{"formula": "C6LaY2 (112) surface", "sg": "No. 12", "xc": "r2SCAN meta-GGA", "surface energy [J/m²]": 0.72}